{"formula": "TiPd9Al2", "sg": "P4/mmm, #123", "xc": "r²SCAN", "Im ε_inter at ħω = 0.5 eV": 55, "Im ε_inter at ħω = 0.75 eV": 49, "Im ε_inter at ħω = 1 eV": 29, "Im ε_inter at ħω = 1.25 eV": 37, "Im ε_inter at ħω = 1.5 eV": 38, "Im ε_inter at ħω = 2 eV": 41}